{"formula": "Mg4TeSe3", "sg": "R3m", "case": "temperature: 300, mass of: Mg, mass: 65.4", "xc": "Boltzmann equation in r²SCAN+rVV10, with Mg's mass set to 65.4", "average lattice thermal conductivity at 300 K (BTE, r2SCAN) with the atomic mass of one element changed [W/(m K)]": 8.88, "maximum directional κ_L at 300 K from the r2SCAN phonon Boltzmann transport equation with one element's mass modified [W/(m K)]": 10.00, "lowest directional κ_L at 300 K (r2SCAN, phonon BTE, mass of one element altered) [W/(m K)]": 6.65, "lattice thermal conductivity anisotropy κ_max/κ_min at 300 K with one element's mass changed (BTE, r2SCAN)": 1.50, "isotopically pure average lattice thermal conductivity at 300 K (r2SCAN, BTE, one element's mass changed) [W/(m K)]": 9.29, "mean phonon Γ/ω at 300 K (r2SCAN BTE, atomic mass of one species altered) [%]": 0.90}
{"formula": "AgGaTe2", "sg": "I-42d", "case": "temperature: 300, mass of: Ag, mass: 35.0", "xc": "Boltzmann equation in r²SCAN+rVV10, with Ag's mass set to 35", "average lattice thermal conductivity at 300 K (BTE, r2SCAN) with the atomic mass of one element changed [W/(m K)]": 2.67, "maximum directional κ_L at 300 K from the r2SCAN phonon Boltzmann transport equation with one element's mass modified [W/(m K)]": 2.70, "lowest directional κ_L at 300 K (r2SCAN, phonon BTE, mass of one element altered) [W/(m K)]": 2.61, "lattice thermal conductivity anisotropy κ_max/κ_min at 300 K with one element's mass changed (BTE, r2SCAN)": 1.03, "isotopically pure average lattice thermal conductivity at 300 K (r2SCAN, BTE, one element's mass changed) [W/(m K)]": 2.70, "mean phonon Γ/ω at 300 K (r2SCAN BTE, atomic mass of one species altered) [%]": 2.04}
{"formula": "Sr2GeSe2S2", "sg": "Ama2", "case": "temperature: 300, mass of: S, mass: 79.0", "xc": "Boltzmann equation in r²SCAN, with S's mass set to 79", "average lattice thermal conductivity at 300 K (BTE, r2SCAN) with the atomic mass of one element changed [W/(m K)]": 0.86, "maximum directional κ_L at 300 K from the r2SCAN phonon Boltzmann transport equation with one element's mass modified [W/(m K)]": 0.88, "lowest directional κ_L at 300 K (r2SCAN, phonon BTE, mass of one element altered) [W/(m K)]": 0.84, "lattice thermal conductivity anisotropy κ_max/κ_min at 300 K with one element's mass changed (BTE, r2SCAN)": 1.05, "isotopically pure average lattice thermal conductivity at 300 K (r2SCAN, BTE, one element's mass changed) [W/(m K)]": 0.88, "mean phonon Γ/ω at 300 K (r2SCAN BTE, atomic mass of one species altered) [%]": 2.64}
{"formula": "Sr2PCl", "sg": "R-3m", "case": "temperature: 300, mass of: Cl, mass: 40.0", "xc": "Boltzmann equation in r²SCAN+rVV10, with Cl's mass set to 40", "average lattice thermal conductivity at 300 K (BTE, r2SCAN) with the atomic mass of one element changed [W/(m K)]": 2.73, "maximum directional κ_L at 300 K from the r2SCAN phonon Boltzmann transport equation with one element's mass modified [W/(m K)]": 3.29, "lowest directional κ_L at 300 K (r2SCAN, phonon BTE, mass of one element altered) [W/(m K)]": 1.62, "lattice thermal conductivity anisotropy κ_max/κ_min at 300 K with one element's mass changed (BTE, r2SCAN)": 2.03, "isotopically pure average lattice thermal conductivity at 300 K (r2SCAN, BTE, one element's mass changed) [W/(m K)]": 2.75, "mean phonon Γ/ω at 300 K (r2SCAN BTE, atomic mass of one species altered) [%]": 2.35}
{"formula": "Mg3CdTe4", "sg": "P-43m", "case": "temperature: 300, mass of: Cd, mass: 200.6", "xc": "Boltzmann equation in r²SCAN+rVV10, with Cd's mass set to 200.6", "average lattice thermal conductivity at 300 K (BTE, r2SCAN) with the atomic mass of one element changed [W/(m K)]": 4.81, "maximum directional κ_L at 300 K from the r2SCAN phonon Boltzmann transport equation with one element's mass modified [W/(m K)]": 4.81, "lowest directional κ_L at 300 K (r2SCAN, phonon BTE, mass of one element altered) [W/(m K)]": 4.81, "lattice thermal conductivity anisotropy κ_max/κ_min at 300 K with one element's mass changed (BTE, r2SCAN)": 1.00, "isotopically pure average lattice thermal conductivity at 300 K (r2SCAN, BTE, one element's mass changed) [W/(m K)]": 4.94, "mean phonon Γ/ω at 300 K (r2SCAN BTE, atomic mass of one species altered) [%]": 1.08}
{"formula": "KNdO2", "sg": "R-3m", "case": "temperature: 300, mass of: K, mass: 85.5", "xc": "Boltzmann equation in r²SCAN, with K's mass set to 85.5", "average lattice thermal conductivity at 300 K (BTE, r2SCAN) with the atomic mass of one element changed [W/(m K)]": 6.25, "maximum directional κ_L at 300 K from the r2SCAN phonon Boltzmann transport equation with one element's mass modified [W/(m K)]": 7.69, "lowest directional κ_L at 300 K (r2SCAN, phonon BTE, mass of one element altered) [W/(m K)]": 3.37, "lattice thermal conductivity anisotropy κ_max/κ_min at 300 K with one element's mass changed (BTE, r2SCAN)": 2.28, "isotopically pure average lattice thermal conductivity at 300 K (r2SCAN, BTE, one element's mass changed) [W/(m K)]": 6.38, "mean phonon Γ/ω at 300 K (r2SCAN BTE, atomic mass of one species altered) [%]": 2.28}
{"formula": "CaGaGeH", "sg": "P3m1", "case": "temperature: 300, grain: 20, mass of: Ca, mass: 87.6", "xc": "Boltzmann equation in r²SCAN+rVV10, with Ca's mass set to 87.6", "average lattice thermal conductivity at 300 K (BTE, r2SCAN) with the atomic mass of one element changed [W/(m K)]": 6.75, "maximum directional κ_L at 300 K from the r2SCAN phonon Boltzmann transport equation with one element's mass modified [W/(m K)]": 7.47, "lowest directional κ_L at 300 K (r2SCAN, phonon BTE, mass of one element altered) [W/(m K)]": 5.29, "lattice thermal conductivity anisotropy κ_max/κ_min at 300 K with one element's mass changed (BTE, r2SCAN)": 1.41, "isotopically pure average lattice thermal conductivity at 300 K (r2SCAN, BTE, one element's mass changed) [W/(m K)]": 7.03, "mean phonon Γ/ω at 300 K (r2SCAN BTE, atomic mass of one species altered) [%]": 1.18}
{"formula": "hexagonal YInO3", "sg": "P63cm", "case": "temperature: 300, mass of: In, mass: 45.0", "xc": "Boltzmann equation in r²SCAN, with In's mass set to 45", "average lattice thermal conductivity at 300 K (BTE, r2SCAN) with the atomic mass of one element changed [W/(m K)]": 11.78, "maximum directional κ_L at 300 K from the r2SCAN phonon Boltzmann transport equation with one element's mass modified [W/(m K)]": 12.20, "lowest directional κ_L at 300 K (r2SCAN, phonon BTE, mass of one element altered) [W/(m K)]": 11.57, "lattice thermal conductivity anisotropy κ_max/κ_min at 300 K with one element's mass changed (BTE, r2SCAN)": 1.05, "isotopically pure average lattice thermal conductivity at 300 K (r2SCAN, BTE, one element's mass changed) [W/(m K)]": 11.83, "mean phonon Γ/ω at 300 K (r2SCAN BTE, atomic mass of one species altered) [%]": 1.63}
{"formula": "Mg3ZnS4", "sg": "Pmn21", "case": "temperature: 300, mass of: Zn, mass: 24.3", "xc": "Boltzmann equation in r²SCAN+rVV10, with Zn's mass set to 24.3", "average lattice thermal conductivity at 300 K (BTE, r2SCAN) with the atomic mass of one element changed [W/(m K)]": 26.16, "maximum directional κ_L at 300 K from the r2SCAN phonon Boltzmann transport equation with one element's mass modified [W/(m K)]": 26.58, "lowest directional κ_L at 300 K (r2SCAN, phonon BTE, mass of one element altered) [W/(m K)]": 25.79, "lattice thermal conductivity anisotropy κ_max/κ_min at 300 K with one element's mass changed (BTE, r2SCAN)": 1.03, "isotopically pure average lattice thermal conductivity at 300 K (r2SCAN, BTE, one element's mass changed) [W/(m K)]": 27.41, "mean phonon Γ/ω at 300 K (r2SCAN BTE, atomic mass of one species altered) [%]": 0.71}
{"formula": "hexagonal antiperovskite Ba3SbN", "sg": "P63/mmc", "case": "temperature: 300, mass of: Sb, mass: 209.0", "xc": "Boltzmann equation in r²SCAN+rVV10, with Sb's mass set to 209", "average lattice thermal conductivity at 300 K (BTE, r2SCAN) with the atomic mass of one element changed [W/(m K)]": 1.38, "maximum directional κ_L at 300 K from the r2SCAN phonon Boltzmann transport equation with one element's mass modified [W/(m K)]": 2.55, "lowest directional κ_L at 300 K (r2SCAN, phonon BTE, mass of one element altered) [W/(m K)]": 0.80, "lattice thermal conductivity anisotropy κ_max/κ_min at 300 K with one element's mass changed (BTE, r2SCAN)": 3.19, "isotopically pure average lattice thermal conductivity at 300 K (r2SCAN, BTE, one element's mass changed) [W/(m K)]": 1.38, "mean phonon Γ/ω at 300 K (r2SCAN BTE, atomic mass of one species altered) [%]": 4.35}
{"formula": "Te2O5", "sg": "P21", "case": "temperature: 300, mass of: O, mass: 127.6", "xc": "Boltzmann equation in r²SCAN, with O's mass set to 127.6", "average lattice thermal conductivity at 300 K (BTE, r2SCAN) with the atomic mass of one element changed [W/(m K)]": 3.10, "maximum directional κ_L at 300 K from the r2SCAN phonon Boltzmann transport equation with one element's mass modified [W/(m K)]": 4.27, "lowest directional κ_L at 300 K (r2SCAN, phonon BTE, mass of one element altered) [W/(m K)]": 1.45, "lattice thermal conductivity anisotropy κ_max/κ_min at 300 K with one element's mass changed (BTE, r2SCAN)": 2.95, "isotopically pure average lattice thermal conductivity at 300 K (r2SCAN, BTE, one element's mass changed) [W/(m K)]": 3.12, "mean phonon Γ/ω at 300 K (r2SCAN BTE, atomic mass of one species altered) [%]": 1.41}
{"formula": "ZnSiAsP", "sg": "Cc", "case": "temperature: 300, mass of: P, mass: 74.9", "xc": "Boltzmann equation in r²SCAN, with P's mass set to 74.9", "average lattice thermal conductivity at 300 K (BTE, r2SCAN) with the atomic mass of one element changed [W/(m K)]": 24.15, "maximum directional κ_L at 300 K from the r2SCAN phonon Boltzmann transport equation with one element's mass modified [W/(m K)]": 25.05, "lowest directional κ_L at 300 K (r2SCAN, phonon BTE, mass of one element altered) [W/(m K)]": 23.62, "lattice thermal conductivity anisotropy κ_max/κ_min at 300 K with one element's mass changed (BTE, r2SCAN)": 1.06, "isotopically pure average lattice thermal conductivity at 300 K (r2SCAN, BTE, one element's mass changed) [W/(m K)]": 25.09, "mean phonon Γ/ω at 300 K (r2SCAN BTE, atomic mass of one species altered) [%]": 0.47}
{"formula": "MgZn2Te3", "sg": "Cc", "case": "temperature: 300, mass of: Zn, mass: 200.6", "xc": "Boltzmann equation in r²SCAN, with Zn's mass set to 200.6", "average lattice thermal conductivity at 300 K (BTE, r2SCAN) with the atomic mass of one element changed [W/(m K)]": 4.11, "maximum directional κ_L at 300 K from the r2SCAN phonon Boltzmann transport equation with one element's mass modified [W/(m K)]": 4.43, "lowest directional κ_L at 300 K (r2SCAN, phonon BTE, mass of one element altered) [W/(m K)]": 3.79, "lattice thermal conductivity anisotropy κ_max/κ_min at 300 K with one element's mass changed (BTE, r2SCAN)": 1.17, "isotopically pure average lattice thermal conductivity at 300 K (r2SCAN, BTE, one element's mass changed) [W/(m K)]": 4.20, "mean phonon Γ/ω at 300 K (r2SCAN BTE, atomic mass of one species altered) [%]": 1.43}
{"formula": "Zn2Sn2AsP3", "sg": "C2", "case": "temperature: 300, mass of: Zn, mass: 215.5", "xc": "Boltzmann equation in r²SCAN, with Zn's mass set to 215.5", "average lattice thermal conductivity at 300 K (BTE, r2SCAN) with the atomic mass of one element changed [W/(m K)]": 13.33, "maximum directional κ_L at 300 K from the r2SCAN phonon Boltzmann transport equation with one element's mass modified [W/(m K)]": 13.88, "lowest directional κ_L at 300 K (r2SCAN, phonon BTE, mass of one element altered) [W/(m K)]": 12.62, "lattice thermal conductivity anisotropy κ_max/κ_min at 300 K with one element's mass changed (BTE, r2SCAN)": 1.10, "isotopically pure average lattice thermal conductivity at 300 K (r2SCAN, BTE, one element's mass changed) [W/(m K)]": 14.48, "mean phonon Γ/ω at 300 K (r2SCAN BTE, atomic mass of one species altered) [%]": 0.49}
{"formula": "Al2CS", "sg": "P-3m1", "case": "temperature: 300, mass of: C, mass: 72.6", "xc": "Boltzmann equation in r²SCAN+rVV10, with C's mass set to 72.6", "average lattice thermal conductivity at 300 K (BTE, r2SCAN) with the atomic mass of one element changed [W/(m K)]": 47.34, "maximum directional κ_L at 300 K from the r2SCAN phonon Boltzmann transport equation with one element's mass modified [W/(m K)]": 69.40, "lowest directional κ_L at 300 K (r2SCAN, phonon BTE, mass of one element altered) [W/(m K)]": 3.23, "lattice thermal conductivity anisotropy κ_max/κ_min at 300 K with one element's mass changed (BTE, r2SCAN)": 21.51, "isotopically pure average lattice thermal conductivity at 300 K (r2SCAN, BTE, one element's mass changed) [W/(m K)]": 47.79, "mean phonon Γ/ω at 300 K (r2SCAN BTE, atomic mass of one species altered) [%]": 0.53}
{"formula": "delafossite PdRhO2", "case": "temperature: 300, mass of: O, mass: 48.0", "xc": "Boltzmann equation in r²SCAN, with O's mass set to 48", "remark": "without scattering by electrons; metallic, and in good metals electrons carry most of the heat; the lattice part leaves out scattering by electrons, so may be too high", "average lattice thermal conductivity at 300 K (BTE, r2SCAN) with the atomic mass of one element changed [W/(m K)]": 48.03, "maximum directional κ_L at 300 K from the r2SCAN phonon Boltzmann transport equation with one element's mass modified [W/(m K)]": 52.94, "lowest directional κ_L at 300 K (r2SCAN, phonon BTE, mass of one element altered) [W/(m K)]": 45.57, "lattice thermal conductivity anisotropy κ_max/κ_min at 300 K with one element's mass changed (BTE, r2SCAN)": 1.16, "isotopically pure average lattice thermal conductivity at 300 K (r2SCAN, BTE, one element's mass changed) [W/(m K)]": 49.59, "κ_ph,a (300 K, r2SCAN BTE, modified mass for one atomic species) [W/(m K)]": 45.57}
{"formula": "MgHg2Te3", "sg": "Cc", "case": "temperature: 300, mass of: Mg, mass: 200.6", "xc": "Boltzmann equation in r²SCAN, with Mg's mass set to 200.6", "average lattice thermal conductivity at 300 K (BTE, r2SCAN) with the atomic mass of one element changed [W/(m K)]": 0.74, "maximum directional κ_L at 300 K from the r2SCAN phonon Boltzmann transport equation with one element's mass modified [W/(m K)]": 0.79, "lowest directional κ_L at 300 K (r2SCAN, phonon BTE, mass of one element altered) [W/(m K)]": 0.71, "lattice thermal conductivity anisotropy κ_max/κ_min at 300 K with one element's mass changed (BTE, r2SCAN)": 1.11, "isotopically pure average lattice thermal conductivity at 300 K (r2SCAN, BTE, one element's mass changed) [W/(m K)]": 0.74, "mean phonon Γ/ω at 300 K (r2SCAN BTE, atomic mass of one species altered) [%]": 5.30}
{"formula": "Sc6WO12", "sg": "R-3", "case": "temperature: 300, grain: 20, mass of: Sc, mass: 114.8", "xc": "Boltzmann equation in r²SCAN, with Sc's mass set to 114.8", "average lattice thermal conductivity at 300 K (BTE, r2SCAN) with the atomic mass of one element changed [W/(m K)]": 4.93, "maximum directional κ_L at 300 K from the r2SCAN phonon Boltzmann transport equation with one element's mass modified [W/(m K)]": 5.96, "lowest directional κ_L at 300 K (r2SCAN, phonon BTE, mass of one element altered) [W/(m K)]": 4.41, "lattice thermal conductivity anisotropy κ_max/κ_min at 300 K with one element's mass changed (BTE, r2SCAN)": 1.35, "isotopically pure average lattice thermal conductivity at 300 K (r2SCAN, BTE, one element's mass changed) [W/(m K)]": 4.93, "mean phonon Γ/ω at 300 K (r2SCAN BTE, atomic mass of one species altered) [%]": 2.78}
{"formula": "Ca2LaRuO6", "sg": "Pc", "case": "temperature: 300, mass of: Ca, mass: 76.5", "xc": "Boltzmann equation in r²SCAN, with Ca's mass set to 76.5", "remark": "without scattering by spins", "average lattice thermal conductivity at 300 K (BTE, r2SCAN) with the atomic mass of one element changed [W/(m K)]": 2.31, "maximum directional κ_L at 300 K from the r2SCAN phonon Boltzmann transport equation with one element's mass modified [W/(m K)]": 2.39, "lowest directional κ_L at 300 K (r2SCAN, phonon BTE, mass of one element altered) [W/(m K)]": 2.26, "lattice thermal conductivity anisotropy κ_max/κ_min at 300 K with one element's mass changed (BTE, r2SCAN)": 1.06, "isotopically pure average lattice thermal conductivity at 300 K (r2SCAN, BTE, one element's mass changed) [W/(m K)]": 2.31, "κ_ph,a (300 K, r2SCAN BTE, modified mass for one atomic species) [W/(m K)]": 2.26}
{"formula": "LiScVO4", "sg": "Imma", "case": "temperature: 300, mass of: Li, mass: 60.0", "xc": "Boltzmann equation in r²SCAN, with Li's mass set to 60", "remark": "without scattering by spins", "average lattice thermal conductivity at 300 K (BTE, r2SCAN) with the atomic mass of one element changed [W/(m K)]": 4.93, "maximum directional κ_L at 300 K from the r2SCAN phonon Boltzmann transport equation with one element's mass modified [W/(m K)]": 5.28, "lowest directional κ_L at 300 K (r2SCAN, phonon BTE, mass of one element altered) [W/(m K)]": 4.48, "lattice thermal conductivity anisotropy κ_max/κ_min at 300 K with one element's mass changed (BTE, r2SCAN)": 1.18, "isotopically pure average lattice thermal conductivity at 300 K (r2SCAN, BTE, one element's mass changed) [W/(m K)]": 5.04, "κ_ph,a (300 K, r2SCAN BTE, modified mass for one atomic species) [W/(m K)]": 5.28}
{"formula": "Cs2K2Cd3O5", "sg": "P-1", "case": "temperature: 300, mass of: Cs, mass: 39.1", "xc": "Boltzmann equation in r²SCAN, with Cs's mass set to 39.1", "average lattice thermal conductivity at 300 K (BTE, r2SCAN) with the atomic mass of one element changed [W/(m K)]": 1.16, "maximum directional κ_L at 300 K from the r2SCAN phonon Boltzmann transport equation with one element's mass modified [W/(m K)]": 1.40, "lowest directional κ_L at 300 K (r2SCAN, phonon BTE, mass of one element altered) [W/(m K)]": 0.96, "lattice thermal conductivity anisotropy κ_max/κ_min at 300 K with one element's mass changed (BTE, r2SCAN)": 1.46, "isotopically pure average lattice thermal conductivity at 300 K (r2SCAN, BTE, one element's mass changed) [W/(m K)]": 1.16, "mean phonon Γ/ω at 300 K (r2SCAN BTE, atomic mass of one species altered) [%]": 5.18}
{"formula": "La2Sc2Ga2O", "sg": "I4/mmm", "case": "temperature: 300, mass of: La, mass: 45.0", "xc": "Boltzmann equation in r²SCAN, with La's mass set to 45", "remark": "without scattering by electrons; metallic, and in good metals electrons carry most of the heat; the lattice part leaves out scattering by electrons, so may be too high", "average lattice thermal conductivity at 300 K (BTE, r2SCAN) with the atomic mass of one element changed [W/(m K)]": 9.57, "maximum directional κ_L at 300 K from the r2SCAN phonon Boltzmann transport equation with one element's mass modified [W/(m K)]": 12.60, "lowest directional κ_L at 300 K (r2SCAN, phonon BTE, mass of one element altered) [W/(m K)]": 3.52, "lattice thermal conductivity anisotropy κ_max/κ_min at 300 K with one element's mass changed (BTE, r2SCAN)": 3.58, "isotopically pure average lattice thermal conductivity at 300 K (r2SCAN, BTE, one element's mass changed) [W/(m K)]": 9.73, "κ_ph,a (300 K, r2SCAN BTE, modified mass for one atomic species) [W/(m K)]": 12.60}
{"formula": "K2AgP", "sg": "Cmcm", "case": "temperature: 300, mass of: Ag, mass: 197.0", "xc": "Boltzmann equation in r²SCAN, with Ag's mass set to 197", "average lattice thermal conductivity at 300 K (BTE, r2SCAN) with the atomic mass of one element changed [W/(m K)]": 1.47, "maximum directional κ_L at 300 K from the r2SCAN phonon Boltzmann transport equation with one element's mass modified [W/(m K)]": 1.74, "lowest directional κ_L at 300 K (r2SCAN, phonon BTE, mass of one element altered) [W/(m K)]": 1.27, "lattice thermal conductivity anisotropy κ_max/κ_min at 300 K with one element's mass changed (BTE, r2SCAN)": 1.37, "isotopically pure average lattice thermal conductivity at 300 K (r2SCAN, BTE, one element's mass changed) [W/(m K)]": 1.48, "mean phonon Γ/ω at 300 K (r2SCAN BTE, atomic mass of one species altered) [%]": 3.36}
{"formula": "AgIn3Sb2Te2", "sg": "P-4m2", "case": "temperature: 300, mass of: Ag, mass: 63.5", "xc": "Boltzmann equation in r²SCAN+rVV10, with Ag's mass set to 63.5", "remark": "without scattering by electrons", "average lattice thermal conductivity at 300 K (BTE, r2SCAN) with the atomic mass of one element changed [W/(m K)]": 3.25, "maximum directional κ_L at 300 K from the r2SCAN phonon Boltzmann transport equation with one element's mass modified [W/(m K)]": 3.71, "lowest directional κ_L at 300 K (r2SCAN, phonon BTE, mass of one element altered) [W/(m K)]": 2.34, "lattice thermal conductivity anisotropy κ_max/κ_min at 300 K with one element's mass changed (BTE, r2SCAN)": 1.58, "isotopically pure average lattice thermal conductivity at 300 K (r2SCAN, BTE, one element's mass changed) [W/(m K)]": 3.26, "κ_ph,a (300 K, r2SCAN BTE, modified mass for one atomic species) [W/(m K)]": 3.71}